Relaxed structures from a DFT study of an O vacancy near the interface of amorphous SiO2 on β-Ga2O3(010)

They can include metastable forms and reference structures, such as a clean host or a free molecule. Learned potentials proposed many of the starting structures, and made any amorphous part.

A periodic cell (Ga64O175Si40, charge +2), relaxed in r2SCAN:
279
Lattice="12.2476 0 0 -2.7362 11.2917 0 0 0 24.9266" pbc="T T T"
O 1.23 3.12 0.139
O 8.722 5.137 0.316
O 9.926 2.731 0.434
Ga 6.719 5.16 0.494
Ga 9.778 6.722 0.484
O 7.667 10.504 0.535
Ga 0.224 4.557 0.598
Ga 4.118 0.97 0.663
O 5.267 4.199 0.743
O 6.111 1.365 0.796
O 4.576 7.065 0.756
O 8.401 8.064 0.769
O 3.966 9.629 0.782
O 1.099 6.141 0.882
O 2.222 0.687 0.997
O 0.557 8.858 1.044
Ga 5.566 10.376 0.972
Ga -2.137 11.196 0.987
Ga 2.864 6.44 1.197
O -1.508 6.826 2.064
O -0.726 4.137 2.175
Ga 0.397 7.474 2.224
Ga 2.887 9.561 2.214
O -2.223 9.789 2.203
O 0.001 1.18 2.292
O 3.778 2.158 2.34
Ga 4.463 3.863 2.269
O 6.926 5.934 2.257
O 1.796 10.99 2.339
Ga 7.089 1.554 2.379
Ga 1.869 1.805 2.427
O 7.833 3.245 2.362
Ga 9.748 3.403 2.374
Ga 5.646 7.237 2.376
O 6.333 8.957 2.352
O 8.363 0.214 2.482
O 3.149 5.152 2.476
O 2.433 7.727 2.517
Ga 8.274 9.087 2.48
Ga 0.274 4.323 3.732
Ga 7.244 4.601 3.723
O 9.245 4.831 3.733
Ga 9.878 6.578 3.716
Ga -1.085 9.959 3.725
Ga 11.235 0.897 3.767
O 10.012 2.261 3.82
O 1.533 2.995 3.827
O 0.861 6.076 3.845
O 0.037 8.525 3.809
O 3.966 9.656 3.826
O 2.274 0.426 3.877
Ga 4.3 0.701 3.858
O 6.117 1.334 3.908
O 5.42 4.023 3.861
O 4.723 6.947 3.913
O 8.604 7.899 3.866
Ga 5.788 10.236 3.92
O 7.828 10.444 3.874
Ga 2.867 6.343 3.98
O -0.051 1.104 5.338
Ga 1.775 1.723 5.309
O 7.761 3.207 5.343
Ga 9.718 3.442 5.334
O -0.706 4.055 5.272
O 7.037 5.725 5.329
O -1.459 6.74 5.319
Ga 0.361 7.372 5.35
Ga 2.991 9.401 5.348
O -2.042 9.722 5.333
Ga 7.147 1.458 5.409
O 3.77 1.992 5.367
Ga 4.406 3.761 5.383
O 3.145 5.109 5.422
Ga 5.787 7.062 5.411
O 2.356 7.633 5.429
O 6.357 8.849 5.387
Ga 8.367 9.107 5.391
O 1.729 10.735 5.37
O 8.352 0.075 5.451
O 9.957 2.19 6.809
O 1.547 2.894 6.803
Ga 0.32 4.248 6.771
Ga 7.242 4.498 6.83
O 9.238 4.723 6.824
Ga 9.781 6.498 6.849
O 2.289 0.365 6.893
Ga 4.267 0.62 6.858
Ga 11.195 0.856 6.854
O 6.089 1.198 6.899
O 5.395 3.927 6.941
O 0.894 6 6.891
Ga 2.915 6.28 6.924
O 4.783 6.862 6.941
O 8.592 7.894 6.868
O 0.12 8.476 6.947
O 3.958 9.554 6.925
Ga -1.056 9.879 6.891
Ga 5.823 10.117 6.9
O 7.857 10.388 6.912
Ga 1.76 1.691 8.24
O 7.749 3.08 8.329
Ga 9.743 3.327 8.306
O -0.67 3.927 8.283
O 8.321 0.015 8.427
O -0.017 0.965 8.388
Ga 7.076 1.359 8.43
O 3.747 2.014 8.423
O 3.15 5.081 8.414
O 7.115 5.672 8.384
O -1.489 6.617 8.427
Ga 0.333 7.202 8.414
O 6.347 8.815 8.422
Ga 8.37 9.071 8.374
Ga 2.93 9.362 8.446
O 1.699 10.733 8.443
Ga 5.847 7.004 8.459
O 2.304 7.592 8.453
O -2.006 9.598 8.464
Ga 4.462 3.796 8.555
Ga 4.191 0.757 9.842
O 10.12 2.098 9.846
O 1.465 2.705 9.808
Ga 0.278 4.083 9.81
O 9.337 4.561 9.762
O 8.558 7.798 9.817
O 6.019 1.196 9.943
Ga 7.368 4.355 9.863
O 0.907 5.808 9.894
Ga 2.937 6.296 9.891
O 4.789 6.908 9.946
Ga 5.758 10.093 9.857
O 7.862 10.326 9.945
O 2.312 0.131 10.027
Ga 11.279 0.729 9.959
Ga 9.734 6.379 9.956
O 3.864 9.601 10.012
Ga -1.059 9.671 10.045
O 5.513 4.114 10.056
O -0.177 8.078 10.22
O 7.857 3.099 11.227
Ga 1.793 1.584 11.27
Ga 9.73 3.216 11.298
O 3.47 5.066 11.272
Ga 5.301 5.775 11.314
O 2.365 7.481 11.339
Ga 8.132 8.789 11.326
O 8.176 0.11 11.43
O 3.643 1.817 11.388
O -0.611 3.806 11.427
O 7.209 5.701 11.44
Ga 7.005 1.535 11.477
Ga 0.635 6.895 11.483
O 6.269 9.117 11.498
O -2.247 9.553 11.547
O 0.088 0.8 11.648
Ga 2.997 9.154 11.622
O 9.814 6.073 11.78
O 1.387 10.056 11.955
Ga 3.508 3.496 12.058
O 1.703 3.169 12.512
Si 8.37 6.246 12.537
Si 5.529 10.17 12.537
Si -2.231 10.785 12.61
Si 0.336 4.087 12.774
O 0.553 5.676 12.828
O 5.905 1.488 12.888
O 9.819 2.367 12.912
O 8.132 7.796 12.851
O 4.948 6.39 13.022
O 4.108 9.605 12.965
O -0.703 11.159 13.062
Si 0.569 10.107 13.33
O 4.734 3.812 13.56
O 9.019 10.458 13.797
O 6.405 10.676 13.771
O 8.373 5.396 13.928
O -0.178 8.716 13.913
Si 5.784 2.536 14.054
O -0.315 3.403 14.079
Si 4.541 5.422 14.19
Si 10.547 2.578 14.316
O 7.178 3.171 14.47
O 1.468 10.172 14.713
Si 7.712 10.895 14.67
O 3.022 5.366 14.778
Si 8.284 4.203 15.007
O 10.716 1.139 15.066
O 5.059 1.886 15.308
O 9.67 3.493 15.322
Si 0.724 8.806 15.33
O 5.592 5.646 15.389
O 1.47 7.388 15.482
O 7.483 9.933 15.944
Si 2.246 6.082 16.025
O 7.502 7.315 16.392
O 7.76 4.733 16.475
Si 6.717 5.928 16.479
Si 4.659 2.093 16.832
O 5.282 8.429 16.818
Si 6.893 8.756 16.838
O 0.118 9.201 16.771
O 3.162 1.529 16.946
O 1.372 5.101 16.988
O 3.441 6.619 16.954
O 4.694 3.697 17.215
O 5.673 1.349 17.844
Si 4.564 7.348 17.762
O 5.744 5.969 17.958
O 0.946 1.685 18.319
O 8.67 11.055 18.32
Si 2.485 1.262 18.389
O 7.142 8.961 18.4
Si 0.255 9.487 18.372
O 10.688 2.321 18.481
O 8.091 2.027 18.552
Si 5.151 4.414 18.588
Si 0.971 5.258 18.587
O -0.625 5.293 18.743
O -0.095 11.006 18.757
Si 11.789 1.224 18.916
O 1.761 9.201 18.921
O 1.602 6.665 19.021
Si 6.576 1.883 19.084
O -0.805 8.539 19.114
O 4.02 7.845 19.163
Si 9.35 2.703 19.31
Si 7.95 9.997 19.324
O 3.264 2.226 19.435
O 6.187 3.474 19.358
O 9.318 4.306 19.504
O 1.52 4.145 19.643
O 3.978 4.786 19.603
Si 2.431 7.893 19.611
Si 10.524 5.298 19.936
O 9.87 6.749 20.121
O 9.045 9.182 20.136
Si 2.948 3.625 20.207
O 6.377 0.917 20.35
Si -1.902 8.277 20.261
O 6.971 10.748 20.362
O 11.74 1.05 20.543
O 9.366 2.049 20.788
Si 10.249 0.758 21.213
O 2.396 7.799 21.195
O -0.975 4.915 21.331
O -1.299 8.638 21.709
Si 5.723 0.421 21.77
O 4.199 0.928 21.802
O 3.188 3.373 21.774
O 3.167 10.116 21.988
Si 2.792 8.63 22.526
Si 3.416 2.012 22.744
O 10.138 0.497 22.751
O -0.237 2.891 22.836
Si 11.111 4.23 22.775
O 6.54 1.173 22.934
O 9.53 3.838 22.928
O 1.902 1.452 22.966
O 4.074 7.824 23.18
Si -1.851 8.735 23.214
O 8.828 9.272 23.335
O 1.509 8.499 23.495
Si 0.766 2.124 23.86
O 10.391 7.28 23.852
O 6.35 6.315 24.005
O -0.898 9.753 24.044
O 4.08 2.261 24.16
O -0.871 5.01 24.165
Si 5.27 7.481 24.194
O 7.494 3.132 24.339
O 6.219 8.851 24.302
Si 7.019 1.56 24.386
Si 8.995 3.728 24.426
O 1.535 10.844 24.445
O -0.142 0.899 24.512
Ga 10.212 0.949 24.477
Si 0.697 9.506 24.519
Si 7.815 9.109 24.562
O 8.343 0.641 24.747

A periodic cell (Ga64O175Si40, charge +1, net moment 1 μB), relaxed in r2SCAN:
279
Lattice="12.2476 0 0 -2.7362 11.2917 0 0 0 24.9266" pbc="T T T"
O 1.253 3.137 0.211
O 8.731 5.12 0.321
Ga 9.884 6.688 0.312
O 9.933 2.732 0.481
Ga 0.213 4.56 0.644
Ga 6.758 5.149 0.563
O 7.72 10.517 0.576
Ga 4.109 0.825 0.673
O 8.485 8.064 0.731
O 6.12 1.288 0.818
O 5.301 4.179 0.771
O 4.615 7.046 0.808
O 0.271 8.739 0.843
O 3.976 9.616 0.781
O 1.135 6.117 0.872
O 2.202 0.661 1.008
Ga 5.58 10.346 0.992
Ga -2.201 11.252 1.047
Ga 2.89 6.425 1.216
O -1.501 6.782 1.971
O -0.717 4.127 2.217
Ga 0.387 7.489 2.155
Ga 2.935 9.561 2.233
O -2.225 9.812 2.208
O -0.008 1.225 2.333
Ga 4.479 3.829 2.288
O 6.947 5.922 2.312
O 6.358 8.939 2.345
O 1.748 10.921 2.34
Ga 7.106 1.538 2.389
Ga 1.892 1.81 2.444
O 3.796 2.121 2.361
O 7.833 3.233 2.376
Ga 9.75 3.406 2.415
Ga 5.67 7.221 2.426
O 8.38 0.196 2.492
O 3.183 5.149 2.499
O 2.391 7.756 2.458
Ga 8.3 9.064 2.461
Ga 9.897 6.566 3.643
O 9.251 4.824 3.741
Ga -1.069 9.957 3.708
Ga 11.237 0.896 3.811
Ga 0.291 4.311 3.773
Ga 7.248 4.58 3.77
O 0.888 6.059 3.847
O 8.626 7.886 3.841
O 0.029 8.505 3.75
O 3.983 9.652 3.829
O 2.281 0.424 3.885
Ga 4.298 0.691 3.862
O 6.121 1.3 3.906
O 10.009 2.255 3.855
O 1.561 2.994 3.85
O 5.422 4.001 3.887
O 4.711 6.953 3.939
Ga 5.811 10.231 3.935
O 7.841 10.436 3.871
Ga 2.865 6.32 4.01
Ga 1.796 1.721 5.345
O -0.688 4.044 5.308
O -1.447 6.729 5.26
Ga 0.371 7.365 5.327
Ga 2.989 9.396 5.347
O -2.031 9.723 5.303
O 8.358 0.083 5.446
O -0.034 1.106 5.364
Ga 7.139 1.454 5.423
O 3.783 1.987 5.384
O 7.759 3.203 5.352
Ga 9.729 3.442 5.37
Ga 4.41 3.755 5.421
O 7.024 5.718 5.351
Ga 5.78 7.061 5.445
O 2.358 7.635 5.403
O 6.363 8.845 5.372
Ga 8.38 9.105 5.369
O 1.737 10.739 5.379
O 3.158 5.109 5.461
O 9.977 2.196 6.835
O 1.569 2.895 6.834
Ga 0.34 4.251 6.815
O 9.243 4.728 6.82
Ga 9.799 6.503 6.798
O 8.601 7.894 6.829
O 2.304 0.37 6.902
Ga 4.276 0.616 6.9
Ga 11.216 0.861 6.886
O 6.093 1.203 6.918
Ga 7.239 4.498 6.861
O 0.911 6.005 6.898
O 0.136 8.484 6.895
O 3.968 9.561 6.906
Ga -1.04 9.883 6.856
Ga 5.826 10.129 6.898
O 7.859 10.398 6.884
O 5.39 3.924 6.981
Ga 2.919 6.27 6.981
O 4.782 6.86 6.972
Ga 1.793 1.7 8.293
O 7.756 3.089 8.336
Ga 9.765 3.329 8.334
O -0.65 3.945 8.325
Ga 8.365 9.081 8.336
O 8.328 0.047 8.402
O 0.005 0.993 8.411
O 7.116 5.684 8.387
O -1.473 6.638 8.369
Ga 0.36 7.249 8.427
O 2.346 7.588 8.43
O 6.349 8.822 8.395
Ga 2.953 9.354 8.438
O -2.031 9.637 8.4
Ga 7.067 1.374 8.465
O 3.767 1.992 8.477
O 3.147 5.074 8.483
Ga 5.84 7.01 8.5
O 1.728 10.732 8.474
Ga 4.458 3.781 8.61
O 1.473 2.757 9.835
O 9.352 4.572 9.757
O 8.549 7.809 9.76
Ga 5.804 10.137 9.833
Ga 4.214 0.702 9.946
O 10.12 2.099 9.864
Ga 0.303 4.165 9.857
Ga 7.383 4.373 9.87
Ga 9.75 6.398 9.879
O 7.848 10.358 9.89
O 2.302 0.175 10.02
Ga 11.299 0.745 9.977
O 6.03 1.216 9.996
O 0.9 5.89 9.957
Ga 2.904 6.292 9.975
O 4.793 6.897 9.991
O 3.939 9.607 9.964
Ga -1.07 9.702 9.97
O 5.532 4.117 10.085
O -0.069 8.207 10.055
O 7.881 3.126 11.24
Ga 1.802 1.632 11.287
Ga 9.754 3.216 11.32
O 2.396 7.538 11.336
Ga 8.142 8.771 11.292
O 8.16 0.128 11.416
O 3.654 1.846 11.445
O 3.516 5.082 11.384
O 7.253 5.744 11.364
Ga 5.331 5.771 11.357
O -2.311 9.571 11.444
Ga 7.013 1.576 11.532
O -0.601 3.807 11.456
O 6.306 9.147 11.479
Ga 3.081 9.192 11.571
O 0.111 0.807 11.66
O 9.882 6.172 11.693
Ga 0.6 7.117 11.651
O 1.634 10.345 11.887
Ga 3.521 3.506 12.179
Si 8.433 6.255 12.455
Si 5.56 10.193 12.517
O 1.71 3.15 12.573
Si -2.222 10.745 12.566
Si 0.353 4.107 12.801
O 0.653 5.66 12.82
O 8.151 7.783 12.829
O 0.012 8.419 12.817
O 9.826 2.35 12.925
O 6.033 1.587 13.029
O 4.171 9.572 12.967
Si 0.586 9.886 13.046
O -0.679 10.986 13.001
O 5.133 6.32 13.127
O 4.707 3.796 13.742
O 8.48 5.267 13.729
O 6.435 10.756 13.719
O 9.039 10.438 13.776
O -0.324 3.432 14.1
Si 5.814 2.561 14.243
Si 10.55 2.587 14.329
Si 4.703 5.418 14.336
O 1.173 9.875 14.608
Si 7.734 10.913 14.639
O 7.111 3.307 14.786
Si 8.347 4.331 15.027
O 3.167 5.558 14.956
O 10.772 1.143 15.062
O 9.661 3.478 15.338
O 5.052 1.8 15.428
O 5.683 5.551 15.586
Si 0.841 8.829 15.801
O 7.419 9.942 15.883
O 2.288 7.863 16.193
O 8.101 5.217 16.355
Si 2.68 6.097 16.379
O 4.818 9.023 16.417
Si 6.732 5.949 16.764
O 6.946 7.538 16.778
Si 6.435 9.057 16.793
O 3.052 1.537 17.042
Si 4.596 2 16.95
O 1.621 5.221 17.2
Si 3.694 8.222 17.218
O 0.599 9.594 17.201
O 3.924 6.609 17.299
O 4.718 3.564 17.393
O 5.502 1.114 17.961
O 6.282 5.443 18.234
O 0.76 1.924 18.287
O 6.432 9.655 18.28
O 10.459 2.156 18.359
Si 2.285 1.453 18.462
O 7.901 1.975 18.485
O 8.708 11.01 18.471
O 3.275 8.768 18.648
Si -0.052 9.732 18.701
Si 5.306 4.274 18.754
O -0.554 5.163 18.763
Si 1.029 5.408 18.758
O -1.302 8.73 18.801
Si 11.681 1.267 18.908
O 1.385 6.962 19.006
O -0.501 11.231 18.981
Si 6.463 1.647 19.164
Si 9.183 2.617 19.232
Si 7.662 10.029 19.253
O 9.313 4.212 19.442
O 3.073 2.373 19.515
O 8.422 8.673 19.628
O 5.994 3.123 19.659
O 4.123 4.813 19.71
Si 2.143 8.198 19.705
O 1.065 9.387 19.82
O 1.636 4.484 19.931
Si 10.516 5.192 19.89
O 9.855 6.633 19.943
Si 9.923 8.217 19.949
Si 3.039 3.767 20.348
O 6.421 0.599 20.376
O 11.648 1.272 20.542
O 7.063 10.726 20.567
O 9.171 1.987 20.719
O 2.725 7.735 21.111
Si 10.209 0.86 21.246
O -1.041 4.931 21.347
O -1.82 8.78 21.369
Si 5.735 0.317 21.829
O 4.233 0.905 21.82
O 3.311 3.403 21.891
O 3.193 10.036 22.127
Si 2.888 8.512 22.537
O 10.144 0.752 22.795
Si 3.469 1.991 22.784
Si 11.102 4.297 22.821
O -0.155 3.031 22.912
O 6.562 1.121 22.952
O 1.924 1.499 22.987
O 9.55 3.82 22.971
Si -1.994 8.754 22.968
O 4.141 7.728 23.234
O 8.765 9.396 23.317
O 1.551 8.337 23.422
O 10.201 7.274 23.576
O -0.826 9.646 23.626
Si 0.803 2.168 23.9
O 6.426 6.313 24.076
O 4.123 2.154 24.219
O -0.921 5.107 24.236
Si 5.331 7.455 24.263
Si 7.027 1.505 24.409
O 7.501 3.074 24.361
O 6.24 8.857 24.365
Si 0.641 9.375 24.353
O 1.498 10.707 24.429
O -0.126 0.945 24.531
Ga 10.225 0.972 24.547
Si 8.982 3.698 24.458
Si 7.845 9.125 24.587
O 8.364 0.601 24.773

A periodic cell (Ga64O175Si40), relaxed in r2SCAN:
279
Lattice="12.2476 0 0 -2.7362 11.2917 0 0 0 24.9266" pbc="T T T"
O 1.252 3.107 0.226
O 8.751 5.132 0.334
Ga 9.868 6.708 0.349
O 9.946 2.738 0.487
Ga 0.223 4.545 0.636
Ga 6.76 5.135 0.556
O 7.686 10.51 0.584
Ga 4.119 0.847 0.679
O 8.469 8.066 0.748
O 6.121 1.315 0.83
O 5.291 4.186 0.779
O 4.617 7.045 0.807
O 3.984 9.619 0.799
O 1.144 6.102 0.883
O 0.382 8.738 0.867
O 2.219 0.653 1.026
Ga 5.585 10.358 1.001
Ga -2.173 11.231 1.054
Ga 2.899 6.416 1.22
O -1.492 6.796 1.99
O -0.711 4.13 2.217
Ga 0.404 7.476 2.173
Ga 2.931 9.555 2.242
O -2.216 9.794 2.213
O 0.003 1.206 2.34
Ga 4.482 3.829 2.3
O 6.951 5.914 2.308
Ga 7.106 1.538 2.405
O 3.798 2.123 2.371
O 7.838 3.232 2.386
Ga 9.757 3.409 2.419
Ga 5.674 7.216 2.424
O 6.356 8.937 2.361
O 1.763 10.929 2.358
O 8.38 0.198 2.509
Ga 1.896 1.806 2.454
O 3.184 5.144 2.51
O 2.414 7.74 2.48
Ga 8.295 9.068 2.475
O 9.257 4.827 3.743
Ga 9.901 6.57 3.66
Ga -1.063 9.952 3.722
Ga 11.244 0.895 3.818
Ga 0.295 4.311 3.776
Ga 7.252 4.579 3.775
O 0.887 6.061 3.849
O 0.04 8.505 3.763
O 3.98 9.65 3.843
O 2.284 0.419 3.897
Ga 4.303 0.687 3.883
O 6.124 1.303 3.924
O 10.019 2.258 3.858
O 1.558 2.988 3.86
O 5.427 4 3.896
O 4.724 6.948 3.942
O 8.626 7.886 3.852
Ga 5.807 10.225 3.948
O 7.844 10.436 3.878
Ga 2.873 6.327 4.014
O -0.683 4.044 5.312
O -1.446 6.73 5.273
Ga 0.376 7.359 5.341
O -2.029 9.72 5.313
O -0.032 1.103 5.373
Ga 7.142 1.452 5.441
Ga 1.8 1.716 5.36
O 3.784 1.987 5.393
O 7.764 3.201 5.357
Ga 9.733 3.441 5.378
Ga 4.411 3.754 5.43
O 7.029 5.715 5.356
O 2.363 7.635 5.411
O 6.365 8.845 5.38
Ga 8.381 9.106 5.382
Ga 2.989 9.398 5.363
O 1.74 10.742 5.402
O 8.36 0.08 5.458
O 3.161 5.109 5.462
Ga 5.788 7.06 5.451
O 9.978 2.195 6.841
O 1.57 2.885 6.849
Ga 0.344 4.244 6.823
O 9.243 4.727 6.822
Ga 9.797 6.502 6.812
O 8.601 7.894 6.839
O 2.304 0.363 6.911
Ga 4.278 0.616 6.935
Ga 11.219 0.861 6.898
O 6.096 1.199 6.934
Ga 7.239 4.495 6.871
O 0.91 6.001 6.893
O 0.136 8.479 6.904
O 3.972 9.561 6.919
Ga -1.038 9.877 6.87
Ga 5.827 10.13 6.915
O 7.861 10.399 6.891
O 5.39 3.92 6.988
Ga 2.923 6.268 6.986
O 4.787 6.86 6.975
Ga 1.801 1.686 8.316
O 7.754 3.09 8.338
Ga 9.762 3.327 8.344
O -0.654 3.944 8.328
Ga 8.365 9.082 8.35
O 8.33 0.051 8.415
O 0.003 0.994 8.421
O 7.119 5.69 8.389
O -1.477 6.635 8.379
Ga 0.361 7.239 8.438
O 2.351 7.585 8.427
O 6.35 8.823 8.405
O -2.032 9.636 8.41
Ga 7.063 1.375 8.486
O 3.773 1.976 8.491
O 3.148 5.068 8.476
Ga 5.837 7.01 8.512
Ga 2.958 9.348 8.453
O 1.728 10.721 8.498
Ga 4.451 3.769 8.62
O 1.469 2.76 9.841
O 9.345 4.577 9.756
O 8.553 7.815 9.774
O 10.112 2.101 9.872
Ga 0.303 4.17 9.86
Ga 7.376 4.383 9.879
O 0.903 5.893 9.933
Ga 9.748 6.4 9.896
Ga 5.81 10.145 9.853
O 7.847 10.364 9.893
O 2.289 0.18 10.014
Ga 4.217 0.663 10.007
Ga 11.297 0.753 9.991
O 6.03 1.206 10.014
Ga 2.896 6.286 9.978
O 4.787 6.891 9.997
O 3.951 9.608 9.971
Ga -1.072 9.703 9.987
O 5.531 4.118 10.082
O -0.075 8.205 10.051
O 7.873 3.127 11.233
Ga 1.792 1.638 11.299
Ga 9.745 3.23 11.327
O 2.396 7.553 11.328
Ga 8.146 8.782 11.307
O 8.178 0.135 11.439
O -0.614 3.807 11.448
O 3.494 5.06 11.355
O 7.237 5.749 11.374
Ga 5.31 5.763 11.374
Ga 7.019 1.576 11.549
O 3.637 1.854 11.451
O 6.31 9.155 11.493
O -2.315 9.587 11.455
Ga 3.083 9.206 11.579
O 0.103 0.815 11.663
O 9.862 6.157 11.707
Ga 0.602 7.156 11.669
O 1.633 10.376 11.843
Ga 3.489 3.51 12.205
Si 8.414 6.26 12.47
Si 5.573 10.198 12.545
O 1.679 3.152 12.581
Si -2.208 10.76 12.58
Si 0.332 4.126 12.799
O 0.635 5.674 12.777
O 8.149 7.793 12.836
O -0.006 8.481 12.773
O 9.794 2.39 12.942
O 6.02 1.569 13.027
O 4.173 9.586 12.974
O -0.662 11.027 12.987
O 5.084 6.295 13.131
Si 0.609 9.919 13.058
O 4.68 3.771 13.717
O 6.46 10.737 13.748
O 8.454 5.293 13.755
O 9.059 10.472 13.793
O -0.364 3.489 14.104
Si 5.791 2.559 14.231
Si 10.518 2.634 14.347
Si 4.576 5.404 14.334
O 1.243 9.909 14.564
Si 7.76 10.94 14.669
O 7.092 3.309 14.751
O 3.02 5.448 14.817
Si 8.294 4.352 15.048
O 10.767 1.187 15.058
O 5.057 1.792 15.426
O 9.621 3.514 15.363
O 5.55 5.518 15.588
O 1.266 7.377 15.613
Si 1.466 9.002 15.908
O 7.509 10.002 15.941
Si 2.326 6.221 16.084
O 7.975 5.22 16.368
O 4.891 9.324 16.371
O 6.858 7.574 16.64
Si 6.604 5.998 16.718
O 3.572 7.036 16.754
Si 6.447 9.121 16.786
O 3.084 1.498 17.044
Si 4.612 1.998 16.952
Si 3.533 8.669 16.977
O 1.661 5.163 17.145
O 0.413 9.498 17.052
O 4.719 3.555 17.391
O 5.547 1.134 17.959
O 6.124 5.568 18.206
O 0.797 1.876 18.305
O 6.515 9.578 18.32
O 10.505 2.104 18.369
Si 2.319 1.387 18.462
O 7.949 1.985 18.488
O 8.764 10.959 18.528
O 3.445 8.784 18.612
Si -0.039 9.655 18.602
Si 5.273 4.307 18.734
O -0.508 5.257 18.747
Si 1.099 5.401 18.673
O -1.286 8.667 18.848
Si 11.726 1.221 18.935
O -0.478 11.158 18.943
O 1.549 6.919 18.966
Si 6.499 1.696 19.155
Si 9.24 2.618 19.225
Si 7.705 9.99 19.306
O 9.394 4.213 19.401
O 3.106 2.305 19.526
O 6.051 3.191 19.615
Si 2.283 8.205 19.595
O 4.093 4.784 19.72
O 1.147 9.352 19.661
O 8.465 8.664 19.774
O 1.615 4.412 19.859
Si 10.585 5.199 19.881
Si 9.975 8.197 20.027
O 9.882 6.612 20.069
Si 3.007 3.721 20.32
O 6.444 0.672 20.389
O 11.678 1.252 20.572
O 7.062 10.735 20.579
O 9.214 2.014 20.727
O 2.786 7.802 21.064
Si 10.223 0.862 21.254
O -0.977 4.86 21.331
O -1.732 8.782 21.433
Si 5.761 0.353 21.831
O 4.247 0.905 21.836
O 3.26 3.379 21.881
O 3.247 10.081 22.15
Si 2.906 8.546 22.495
O 10.133 0.747 22.806
Si 3.462 1.986 22.784
Si 11.128 4.262 22.808
O -0.162 2.972 22.929
O 6.568 1.177 22.961
O 1.932 1.455 23.012
O 9.562 3.823 22.972
Si -1.962 8.763 23.018
O 4.126 7.735 23.239
O 8.781 9.39 23.341
O 1.552 8.385 23.37
O 10.237 7.283 23.628
O -0.831 9.667 23.727
Si 0.809 2.131 23.915
O 6.418 6.301 24.074
O 4.113 2.173 24.221
O -0.885 5.081 24.212
Si 5.324 7.448 24.252
Si 7.031 1.537 24.422
O 7.513 3.109 24.39
O 6.238 8.844 24.352
Si 0.681 9.39 24.366
O 1.526 10.728 24.443
O -0.124 0.91 24.548
Si 9.007 3.715 24.461
Ga 10.226 0.972 24.553
Si 7.834 9.123 24.592
O 8.36 0.625 24.793
